Simulation summary

| Crystal | System | Functional | Remark | log10 of the uptake rate on oxidised W over that on SiO₂ at 250 °C | log10 of the uptake rate on oxidised W over that on SiO₂ at 350 °C |
|---|---|---|---|---|---|
| a-WO₃ vs. a-SiO₂ substrate pair (the former modeling W native oxide with 4.1 OH/nm², the latter with 4.1 OH/nm²) | initial uptake of (2,4-dimethylpentadienyl)(ethylcyclopentadienyl)ruthenium with no inhibitor, precursor at 10 Pa | transition-state theory on rev-vdW-DF2//r²SCAN+rVV10 (no better than guessing on published processes) | this method missed its lab check on sticking probabilities; first steps on ideal surfaces, not a film's selectivity; one patch of a glass that a learned potential made; the slab has a lower form; this approach missed its lab check on selectivity; uptake on SiO2 is rough | 6.7 | 5.2 |